Computed values

Crystal	Symmetry	measured	Functional	Result
TiTaTe4	P2/m, No. 10	-	r²SCAN+rVV10	ρ 7.46 g/cm³; energy above the convex hull of competing phases 16 meV per atom; cohesive energy Ec 4.49 eV per atom; total DOS at the Fermi energy 0.54 per eV per atom
V2O5	P6_3/m, No. 176	V2O5 (rhombic, Pmmn): density = 3.357 g/cm³ (291 K)	r²SCAN+D4	ρ 2.92 g/cm³; energy above the convex hull of competing phases 42 meV per atom
NbV27S48	C2/m, No. 12	-	r2SCAN	ρ 3.67 g/cm³; cohesive energy Ec 4.75 eV per atom; total DOS at the Fermi energy 0.203 per eV per atom
KBa2BiI2	R-3m	-	r²SCAN+rVV10	ρ 4.70 g/cm³; energy above the convex hull of competing phases 22 meV per atom; cohesive energy Ec 3.40 eV per atom
hcp Zn	-	density = 7.1 g/cm³ (hcp, 298 K), cohesive energy = 1.35 eV per atom (hcp, 0 K)	r²SCAN+rVV10	ρ 7.71 g/cm³; energy above the convex hull of competing phases 0 meV per atom; cohesive energy Ec 1.68 eV per atom; total DOS at the Fermi energy 0.18 per eV per atom
La4CuGaAs2F2	P6_3/mmc, No. 194	-	r2SCAN	ρ 6.16 g/cm³; energy above the convex hull of competing phases 38 meV per atom; cohesive energy Ec 5.06 eV per atom; total DOS at the Fermi energy 0.39 per eV per atom
K4O(SO4)	Cmc2_1, No. 36	-	r²SCAN+rVV10	ρ 2.36 g/cm³; energy above the convex hull of competing phases 46 meV per atom; cohesive energy Ec 3.89 eV per atom
KGdRu3GeSi2	P4/nmm	-	r2SCAN	ρ 5.93 g/cm³; cohesive energy Ec 5.28 eV per atom; total DOS at the Fermi energy 0.284 per eV per atom